{"compound": "Tl2TbDySe4", "space_group": "P2/m", "method": "r²SCAN+rVV10", "volume per atom [Å3/atom]": 28.5}